DFT results

We ran optB86b-vdW on an Al₃Cu(112̄0) slab [R3̄m] (4.2 Å slab) and found that its work function is 4.47 eV. When a sheet of ZnRe2O8 [P-3m1] (2 layers) is calculated with r2SCAN+D3(BJ), the mean distance to the nearest neighbour is 1.760 Å. We ran r²SCAN on Sn₅GeSe₆ [C2/m] and found that its theoretical gap between filled and empty levels is 0.000 eV. When Ag5CuAu2 [Pmm2] is calculated with PBEsol, the density of states within about 0.4 eV of the Fermi level is 0.279 states/eV per atom and the energy of mixing from Ag5Cu3 and Ag5Au3 in the Pmm2 structure is -1.496 meV/atom. We ran HISS on a (010) film of Ca2AlSi (about 11 Å thick (on the ordered crystal's own axes), with Zr for the outermost Ca) and found that its density of states within about 0.2 eV of the Fermi level is 0.607 states/eV per atom. When Zn at the Ga position (4-fold site) in Ga₃Pd₄La₂Si [C222] (1-in-9 replacement) is calculated with PET-OMAD-S (machine-learned potential) (remark: doubtful: it relaxed to a cell whose proportions differ from the given one's by over 8%), the substitution energy is 0.20 eV. When a (101̄0)-oriented slab of AlPtCa (about 12 Å thick, orientation given in the ordered crystal's axes, with magnesium in place of the outermost calcium) is calculated with PBEsol (remark: doubtful), the density of states within about 0.2 eV of the Fermi level is 0.445 states/eV per atom. We ran HISS on an In₅NP₂As₂(0 1 0) slab [Cm] (8.2 Å slab) and found that its theoretical smallest direct gap is 1.810 eV. We ran rev-vdW-DF2 on a neutral Ag-on-Sn antisite defect in SnAg₂Sb [P2₁/m] (32-atom supercell, referenced to the pure elements) (remark: doubtful: it includes the strain energy of another functional's geometry) and found that its formation energy is 0.38 eV. When the neutral P vacancy in Ga₄In₂PSb₅ [P3m1] (periodic cell with 48 atoms) is calculated with r²SCAN (remark: doubtful: the moment doesn't fit the electron count, so bands are partly filled on this k-mesh), the theoretical gap between filled and empty levels is 0.000 eV. We ran PBEsol+DMFT on Zn substituting for Al in TiCu2Al [Fm-3m] (1 in 8) and found that its largest lasting moment of a d shell in the paramagnet is 0.136 μB and its largest instantaneous moment of a d shell is 1.669 μB. We ran PBEsol on the neutral Sn vacancy (site 1 of 3) in Sn₃GeO₈ [Pmmm] (24-atom supercell, referenced to the pure elements) and found that its formation energy is 12.19 eV. We ran r²SCAN on PdPt₂CaSr₃ [R3m] and found that its transverse speed of sound in a polycrystal is 1.728 km/s and its elastic Debye temperature is 191.1 K. When the neutral Ge vacancy (4-fold site) in Ru₃Ge₇ [Im3̄m] (40-atom host supercell, Ge-rich regime) is calculated with PBEsol, the formation energy is 2.47 eV. When MgNi2In [P63/mmc] is calculated with PBEsol, the lowest optical phonon at the zone centre (negative if imaginary) is 88.45 cm⁻¹. When a two-dimensional crystal of Ga₂In₂SSe₃ [Pm] (thickness of 2 layers) is calculated with mTASK (remark: doubtful), the electron affinity is 3.51 eV.